Calculated properties

[r²SCAN] gallium phosphide GaP, substitutional oxygen on the phosphorus site paired with substitutional nitrogen on the phosphorus site, charge -1, C1 symmetry, local vibrational mode: the highest of 5 (remark: the cell may be too small): harmonic vibrational wavenumber = 529 cm⁻¹, ω_harm (64-site cell, 1 k-point) = 533 cm⁻¹, harmonic vibrational frequency with ¹⁸O substituted for ¹⁶O at the defect O atom = 528 cm⁻¹, harmonic vibrational frequency with the defect's ¹⁴N replaced by ¹⁵N = 511 cm⁻¹
[RPBE//r2SCAN+rVV10] initially clean Au(111) after adsorption of 20.6 O atoms per nm², removal of one surface atom as Au(g), cell area 0.87 nm² (remark: not checked against measurements; a rebuilt layer, which a real surface needn't reach; an upper bound; its electronic state is in doubt): energy required for removal at the least strongly held site found, any ligands being taken from the surface = 3.04 eV
[r²SCAN] polar Pca2₁ phase of HfO2 with 6.25 cat.% Sn, (111) film, -2% biaxial strain, Hf30Sn2O64 SQS cell, homogeneous polarization switching via the tetragonal phase (remark: the same calculation in r2SCAN+rVV10 missed its lab check; real films switch at far lower fields): intrinsic coercive field from the maximum slope of the switching path, forward = 12.0 MV/cm, intrinsic coercive field for backward switching, from the steepest slope of the energy path = 12.0 MV/cm
[PBEsol] Ir(111), with a quarter layer of O in fcc hollows (2×2), band of the C-H stretch of CH bonded to two C and Pt (3 modes per cell) at the reacting site after the step Pt(MeCp)Me3 → C9H15Pt* + H* (Pt(MeCp)Me3 dissociates at a C-H bond of the ring's methyl), simulation cell of 1.0 nm² (remark: such values missed their lab check in r2SCAN+rVV10; the product may have lower forms): intensity-weighted mean harmonic frequency = 3150 cm⁻¹
[PBEsol at r2SCAN's lattice] ferroelectric orthorhombic HfO2, substitutional silicon on the hafnium site paired with substitutional nitrogen on the oxygen site, charge +1, at a 3-fold site of O, C1 symmetry, local vibrational mode: the 2nd highest of 3, mainly a stretch of O-Si (remark: its lab check passed, but had no case like this): harmonic vibrational wavenumber = 838 cm⁻¹
[r²SCAN] amorphous phase of In-Ga-Zn-O with 10:1:1 cation stoichiometry, O atom (bonded to 4 In; 3.92 Å from the defect) at interstitial H (charge -1; as H on metal; nearest metals In at 1.9 Å, In at 2.0 Å, Zn at 2.5 Å, In at 3.0 Å and In at 3.6 Å) (remark: not checked against measurements; a learned potential made the glass; usually not the lowest form at this charge; without the cell's charged background, about 0.2 eV higher per unit of positive charge; with the core hole its sign may differ): initial-state O 1s core-level binding energy shift relative to the O average in the defect-free film = 0.38 eV, defect-induced initial-state shift in the O 1s binding energy of the same atom = -0.26 eV
[HSE06 on r2SCAN geometries] an extra Ir atom in amorphous La2Si2O7, charge +2, Fermi level at mid-gap, mean over cells' lowest sites (remark: not checked against measurements; a learned potential made the glass): solution energy (atomic Ir reference) = -3.29 eV
[ωB97M-V//r2SCAN+rVV10] clean GaAs(001)-c(4×4)β, strained by +3.0% in its plane, neutral P atom on As's site, 1.35 nm² cell (remark: r2SCAN+rVV10 missed its lab check): layer-8-to-surface segregation energy, negative if favored = 0.33 eV, segregation energy from the eighth atomic layer to the second atomic layer (a fourfold site next to two anions) (negative if favourable) = 0.08 eV, segregation energy from the eighth atomic layer to the second atomic layer (a threefold site next to one anion) (negative if favourable) = 0.22 eV, segregation energy from layer 8 to layer 4, negative if favorable = -0.11 eV, E_seg(8→6) (negative = favourable) = 0.01 eV
[LC-ωPBE-D3(BJ)/SMD//B3LYP-D4] aqueous cleavage of the Si-O bond of Si(OSiH3)2(O⁻)-OSiH3 (a cluster model of SiO2 in an alkali) by H3PO4, with 3 extra explicit water molecules and 1 M etchant, via an associative route (remark: this method missed its lab check): Gibbs free energy of the reactant complex relative to the separated reactants at 25 °C = -48.8 kJ mol⁻¹, Gibbs energy of activation Δ‡G for TS1 measured from the isolated reactants (formation of the Si-O bond, 25 °C) = -11.0 kJ mol⁻¹, free energy of the adduct intermediate relative to the isolated reactants at 25 °C = -26.0 kJ mol⁻¹, Gibbs free energy ΔG at 25 °C of the second transition state, in which the Si–O bond breaks and H is transferred, referenced to infinitely separated reactants = 6.9 kJ mol⁻¹, Gibbs free energy of the product complex relative to the separated reactants at 25 °C = -46.7 kJ mol⁻¹
[optB88-vdW//rev-vdW-DF2] SiH(CH3)3* → SiH(CH3)2* + CH3* on Mo(110) with 7.1 CH3/nm² preadsorbed, A = 1.12 nm² (remark: the same calculation in rev-vdW-DF2 missed its lab check on clean surfaces' barriers; the layer rearranges into a higher form than its reference, and a lower one may exist; only an estimate, as no saddle converged): activation barrier relative to the adsorbed reactant = 2.37 eV, E_TS relative to the gas-phase reactant = 1.92 eV, ΔΔE_TS (covered − clean, each vs. gas phase) = 1.53 eV
[HSE06 ΔSCF on r2SCAN+rVV10 geometries] (010)-oriented β-Ga2O3 with a hydroxylated surface (terminal OH: 5.8 × 10¹⁴ cm⁻², bridging OH: 5.8 × 10¹⁴ cm⁻²), surface Ga atom (bonded to 4 O, and to O of the adsorbate; 1.9 Å below the adsorbate-free surface's top heavy atom) beside the adsorbed product of the step OH* + MeSO3H → O3SMe* + H2O, surface coverage 0.73 nm⁻² (remark: its lab check passed, but had no case like this; the product may have lower forms): ΔE_B(Ga 2p3/2) relative to the substrate line = 0.52 eV
[CCSD(T)//ωB97X-D3(BJ)] gas-phase dissociative electron attachment e⁻ + FeCpH(CO) → FeCpH⁻ + CO (remark: not checked against measurements; some of this molecule's thresholds have a large triples correction): 0 K thermochemical threshold energy = 0.30 eV
[HSE06] interstitial O near the interface of amorphous HfO2 on amorphous InGa3Zn2O8, 0.7 Å into the amorphous HfO2 from interface 1, bonded to 2 O at charge +2, bonded to 2 Hf + 2 Zn at charge -2 (remark: one site in one model): total spin magnetisation in charge state +1 = 1 Bohr magnetons, shortest bond length of the O atom, to O, charge state +1 = 1.309 Å, IAO partial charge on O (charge state +1) = -0.22 e, Hirshfeld spin on the main spin-bearing atom, O, q = +1 = 0.62 Bohr magnetons
[r²SCAN] amorphous phase of In-Ga-Zn-O with 1:4:1 cation stoichiometry, O atom (bonded to 2 In and 1 Ga; 3.90 Å from the defect) at interstitial H (charge -1; as a hydroxyl; nearest metals Ga at 2.4 Å, Ga at 2.5 Å, In at 2.5 Å, Ga at 3.3 Å and Ga at 3.5 Å) (remark: such values missed their lab check; a learned potential made the glass; the structure isn't a minimum in HSE06; metals trap two of the electrons, and in HSE06 such forms are almost never as stable as charge +1; includes a lasting rearrangement of the glass): C_Q(¹⁷O) = 4.94 MHz, EFG asymmetry parameter η = 0.19
[LAK on r2SCAN+rVV10 geometries] 2H-WSe2 (P63/mmc) substitutionally doped with chlorine to 6.7×10²⁰ cm⁻³ (2.08% of the selenium sites), layered bulk, neutral dopants in a periodic supercell, undoped r2SCAN+rVV10 lattice parameters, without SOC (remark: not checked against measurements): magnetic moment per impurity atom = 0.23 Bohr magnetons, magnetisation projected onto the Cl atom = 0.01 Bohr magnetons, spin magnetic moment on the atoms coordinating Cl = 0.19 Bohr magnetons
[r2SCAN ΔSCF on r2SCAN+rVV10 geometries] hydroxylated monoclinic ZrO2 (-111) facet with 4.5 μ-OH groups per nm², surface Zr atom (bonded to 7 O, and to F of the adsorbate; 1.6 Å below the adsorbate-free surface's top heavy atom) beside intact adsorbed WF6, surface coverage 0.75 nm⁻² (remark: its lab check passed, but had no case like this; a bond of the surface opens; less sure for a transition metal in a compound): ΔE_B(Zr 3d5/2) relative to the substrate line = 0.47 eV, Zr 3d5/2 CLS in the initial-state approximation, relative to the substrate peak = 0.36 eV, Zr 3d5/2 core-level shift from the substrate line (final-state part only) = 0.11 eV
[r2SCAN+rVV10//rev-vdW-DF2] reaction Co(CH3CH(CH2)NC(CH3)NCH(CH3)CH3)* → Co* + CH3CH(CH2)NC(CH3)NCH(CH3)CH3* on Co/Si-terminated CoSi(100) precovered with 15.4 Si per nm², A = 1.56 nm² (remark: the same calculation in rev-vdW-DF2 missed its lab check on clean surfaces' barriers; the surface itself rearranges; the layer is metastable; the slab's lower magnetic state isn't used; it binds differently on the clean surface; the clean surface's cell may differ in width): ΔΔE_TS (covered − clean, each vs. gas phase) = -0.84 eV
[r²SCAN] Ge (Fd-3m), ordered alloy with Zn substituting for 1 of 16 Ge atoms, F-43m Ge15Zn cell, zero net charge, [111] tensile loading, transverse and shear stresses relaxed: elastic strain energy per atom under a tensile strain of 15% = 151.7 meV per atom, elastic strain energy per atom under a tensile strain of 17.5% = 198.1 meV per atom, elastic strain energy per atom under a tensile strain of 20% = 245.8 meV per atom, elastic strain energy per atom under a tensile strain of 22.5% = 292.1 meV per atom
[ωB97X-D3(BJ)] vapor-phase conversion of CoH(PF3)3 into CoH2(CH3)(PF3)3 via CH4 oxidative addition (remark: the path may end in a higher isomer of the product): ΔS_rxn at 298 K and 1 bar = -158.9 J/(mol K), ΔZPE_rxn = 3.4 kJ mol⁻¹
[optB88-vdW//rev-vdW-DF2] dissociation of adsorbed TiBr4 into TiBr3* and Br* on Al-terminated Al3Ti(110) bearing 7.1 CH3 per nm², A = 1.4 nm² (remark: the same calculation in rev-vdW-DF2 missed its lab check on clean surfaces' barriers; the layer has a lower arrangement that the search missed; the search may have missed a lower arrangement of the layer; the layer is metastable; getting through the layer probably has a higher barrier): E_TS relative to the gas-phase reactant = 0.85 eV
[LAK on r2SCAN geometries] amorphous phase of In-Ga-Zn-O with 1:2:1 cation stoichiometry, O atom (bonded to 2 In, 1 Ga and 1 Zn; 2.99 Å from the defect) at an O vacancy with two H 2.2 and 4.7 Å away (charge +2; as one H on metal and a hydroxyl; the missing O was bonded to 2 In, 1 Ga and 1 Zn; the metals nearest to the vacant site are Zn at 2.0 Å, Ga at 2.1 Å, In at 2.5 Å, In at 2.9 Å and Ga at 3.2 Å) (remark: such values missed their lab check; a learned potential made the glass): C_Q(¹⁷O) = 2.05 MHz
[r²SCAN] amorphous phase of In-Ga-Zn-O with 3:1:2 cation stoichiometry, In atom (bonded to 6 O; 2.79 Å from the defect) at an O vacancy with one H 3.3 Å away (charge -1; as H on metal; the missing O was bonded to 3 In and 1 Zn; the metals nearest to the vacant site are In at 1.7 Å, In at 2.1 Å, In at 2.5 Å, In at 2.7 Å and Zn at 3.7 Å) (remark: such values missed their lab check, which had only other elements; a learned potential made the glass; it may ionize in a larger cell; metals trap two of the electrons, and in HSE06 such forms are almost never as stable as charge +1): C_Q (e²qQ/h) of ¹¹⁵In = -175 MHz, EFG asymmetry parameter η = 0.53
[r2SCAN+rVV10//rev-vdW-DF2] solid W(C11H19N2)2(NtBu)O (C11H19N2 has SMILES CC(C)(C)c1cc(C(C)(C)C)[n-]n1), molecular crystal, space group P-1, 2 formula units per primitive cell, hypothetical packing copied from the Mo analogue (remark: the same calculation in rev-vdW-DF2 missed its lab check on differences between like compounds): static-lattice sublimation energy = 165.5 kJ mol⁻¹, enthalpy of sublimation at 298 K, estimated as the static sublimation energy minus 2RT = 160.5 kJ mol⁻¹
[r2SCAN ΔSCF on r2SCAN+rVV10 geometries] AlN(0001) with 0.75 ML OH and 0.25 ML H2O together capping every top Al atom, N atom (in NH4, which has no bond to the surface; bonded to 4 H; donating 3 H bonds to O) of reacted NH3 (turned into NH4 (with H from the slab, with no bond to the surface)), surface coverage 1.00 nm⁻² (remark: its lab check passed, but had no case like this; the slab has an unscreened polarization field; the surface is metastable, as it has a lower form; other products may be lower): N 1s core-level shift from the substrate line (final-state part only) = 1.94 eV
[r2SCAN+rVV10 on rescaled rev-vdW-DF2 geometries] single Rh dopant replacing a host atom 4.6 Å under the W(100) surface (remark: the same calculation in rev-vdW-DF2 missed its lab check on pure metals): E_sub (Rh replacing W, solid Rh and W as references) = 0.81 eV
[PBEsol] amorphous InGaZnO4 with 6.9 OH per nm², band of the Ga-O stretch of OH bonded to Ga (the higher in wavenumber of 2 such; one mode per cell) at the reacting site before the step O-ZrCl3* + H2O → O-ZrCl2(OH)* + HCl (earlier: ZrCl4 binds at O-H and loses Cl as HCl), 1.2 nm² cell (remark: not checked against measurements; one small patch, and a learned potential made the glass; other bonds also changed, which the equation doesn't show): IR band intensity per simulation cell (electric field along the surface normal) = 2.2 km/mol
[PBEsol on HSE06 geometries] α-Al2O3 (R-3c), Mo on Al's site, charge 0, spin 3/2, about C3 symmetry, nucleus: Mo with 6 O at 2.03 to 2.08 Å, part of the defect and with the most spin: Voronoi atomic spin population ρ = 2.273 electrons
[r2SCAN ΔSCF] amorphous Al2O3 between TiN(001) electrodes, Al atom (bonded to 5 O at 1.82 to 2.11 Å and 1 N at 2.00 Å; bonded to the added O; 2.0 Å into the amorphous Al2O3 from the electrode's outer plane) at interstitial O (1.9 Å into the amorphous Al2O3 from the electrode's outer plane) in a stack (remark: atoms' shifts narrowly missed their lab check; one small model of the interface; the stack has a lower, rebuilt form; includes a wider rearrangement of the stack; the frozen core made Al's shifts 12% off in test molecules): defect-induced shift in the Al 2p binding energy of the same atom = -0.52 eV
[rev-vdW-DF2] hydroxylated α-cristobalite SiO2(101) (single silanols, 4.9 OH/nm²), band of the Si-O stretch of OH bonded to Si (mixed with the bend of OH bonded to Si; motion of the slab's own bonds; 5 modes per cell) at the reacting site before the step O-SiMe3* + AlMe3 → O-AlMe2* + SiMe4 (earlier: SiMe3(NMe2) binds at O-H and loses NMe2 as HNMe2), simulation cell of 1.6 nm² (remark: such values missed their lab check in r2SCAN+rVV10): intensity-weighted mean harmonic frequency = 895 cm⁻¹
[r2SCAN on r2SCAN+rVV10 geometries] clean Si0.5Ge0.5(100)-p(2×2) with buckled dimers, surface Si atom (bonded to Si and 2 Ge, and to C of the adsorbate; 0.7 Å below the adsorbate-free surface's top heavy atom) beside intact adsorbed CO, surface coverage 0.82 nm⁻² (remark: one random arrangement of the alloy): Bader atomic charge q(Si) in the electronic ground state = 0.44 e, atoms-in-molecules (AIM) charge on Si with the core vacancy present and its charge counted = -0.09 e
[PBEsol] single Fe atom adsorbed on clean MgO(100), before reaction with the surface (remark: the same calculation in r2SCAN+rVV10 missed its lab check): E_bind vs. free atom (> 0 if bound) = 1.67 eV
[optB88-vdW//rev-vdW-DF2] reaction Hf(N(CH3)2)4(g) + SiH2Cl2(g) → HfSi(s) + 4 CH3NCH2(g) + 2 H2(g) + 2 HCl(g) (remark: this method missed its lab check, putting depositions too far uphill): ΔE_rxn (electronic) = 6.82 eV, reaction free energy at 200 °C with each gas at 1 bar = 2.25 eV, reaction free energy at 300 °C with each gas at 1 bar = 1.45 eV, reaction free energy at 400 °C with each gas at 1 bar = 0.64 eV